formation of Ir(CH₂CHCH₂)₂* and CH₂CHCH₂* from Ir(CH₂CHCH₂)₃* on iridium (111) precovered with NH at an areal density of 3.7 × 10¹⁴ cm⁻², periodic surface cell of 1.61 square nanometres | rev-vdW-DF2 (remark: this method missed its lab check on clean surfaces' barriers; the layer rearranges into a lower form than its reference; counts from the reactant's rearranged layer; the top may be too high, as its layer is in a higher form than the reactant's; the search may have missed a lower arrangement of the layer; DFT didn't follow the whole path; the saddle is mainly another motion than the bond's breaking) | Ea from the adsorbed reactant: 0.85 eV
Rh(hfac)(CO)₂* → Rh(hfac)(CO)* + CO* on Rh(111) with 7.6 O atoms nm⁻² preadsorbed, 1.57 nm² cell, hfac: hexafluoroacetylacetonate | optB88-vdW//rev-vdW-DF2 (remark: the same calculation in rev-vdW-DF2 missed its lab check on clean surfaces' barriers; the layer rearranges into a higher form than its reference, and a lower one may exist; the layer has a lower arrangement that the search missed; the search may have missed a lower arrangement of the layer) | Ea from the adsorbed reactant: 0.56 eV